Simulation summary

Within r²SCAN, Ag₂SnSr₂ (C2/c) is found to have a ΔH_f of -0.49 eV atom⁻¹. Within r²SCAN, BCrF₅ (C2/c) is found to have a ΔH_f of -2.91 eV atom⁻¹. Hf7ZrO16 (P-1) was studied in r²SCAN, where its ΔH_f equals -3.79 eV atom⁻¹. Ba4Ta2O9 (P63/m) was studied in HSE06, where its ΔH_f equals -3.06 eV atom⁻¹. Within r²SCAN, cubic FeSbV is found to have a ΔH_f of -0.12 eV atom⁻¹. Bi4ZnO9 (P2/c) was studied in HSE06, where its ΔH_f equals -0.93 eV atom⁻¹. Within r2SCAN+rVV10, Au₇Zn (C2/m) is found to have a ΔH_f of -0.06 eV atom⁻¹. Within r²SCAN, In₃O₂Y₆ (I4/mmm) is found to have a ΔH_f of -1.49 eV atom⁻¹. CsO₂Sc (Fd-3m) was studied in r²SCAN, where its ΔH_f equals -2.84 eV atom⁻¹. S₁₆ScTe₇ (R-3m) was studied in HSE06+D3, where its ΔH_f equals -0.08 eV atom⁻¹. FeK₂NaO₃ (C2/m) was studied in r²SCAN, where its ΔH_f equals -1.63 eV atom⁻¹. Within HSE06+D3, AsSbSe₃ (Pnma) is found to have a ΔH_f of -0.19 eV atom⁻¹. Within HSE06, LiCd2InS4 (Cm) is found to have a ΔH_f of -0.90 eV atom⁻¹. MgNiSnO4 (P4122) was studied in r²SCAN, where its ΔH_f equals -1.99 eV atom⁻¹. Ni₁₆O₃₂ScTi₇ (P-43m) was studied in HSE06, where its ΔH_f equals -2.20 eV atom⁻¹. Within r2SCAN+U, MgMnGeO4 (Pnma) is found to have a ΔH_f of -2.33 eV atom⁻¹. Within r2SCAN+rVV10, Te₃Y₂ (Fddd) is found to have a ΔH_f of -1.68 eV atom⁻¹. Within r²SCAN, La₃Pt₈Sr (R3m) is found to have a ΔH_f of -1.11 eV atom⁻¹. OsPd₈Se₁₅ (R3) was studied in r2SCAN+rVV10, where its ΔH_f equals -0.17 eV atom⁻¹. Within r2SCAN+U, CrMgO₁₂P₃Ti (R3c) is found to have a ΔH_f of -2.74 eV atom⁻¹. K₂N₂O₅ (Cm) was studied in r2SCAN+rVV10, where its ΔH_f equals -1.06 eV atom⁻¹. CrLuMgS₄ (Imma) was studied in r²SCAN, where its ΔH_f equals -1.65 eV atom⁻¹. Ag₁₆Al₇Ga₈SbTe₃₂ (I-4) was studied in PBEsol, where its ΔH_f equals -0.23 eV atom⁻¹. Al₅Cu₅Sr₂ (Cmmm) was studied in r²SCAN, where its ΔH_f equals -0.27 eV atom⁻¹. FeReSi (Pm) was studied in r²SCAN, where its ΔH_f equals -0.05 eV atom⁻¹. Within r2SCAN+rVV10, NTaZr (P4/nmm) is found to have a ΔH_f of -1.32 eV atom⁻¹. La₇LuNb₂₄O₇₂ (Cm) was studied in r²SCAN, where its ΔH_f equals -3.11 eV atom⁻¹. Within HSE06, AgCuS (Cmcm) is found to have a ΔH_f of -0.23 eV atom⁻¹. Within r²SCAN, Ga₃PtY (Pnma) is found to have a ΔH_f of -0.80 eV atom⁻¹. M'-LuO₄Ta (P2/c) was studied in r²SCAN, where its ΔH_f equals -3.52 eV atom⁻¹. CeSbSe (P4/nmm) was studied in r2SCAN+rVV10, where its ΔH_f equals -1.66 eV atom⁻¹. CaCu3Ga2 (P6/mmm) was studied in r2SCAN+rVV10, where its ΔH_f equals -0.28 eV atom⁻¹.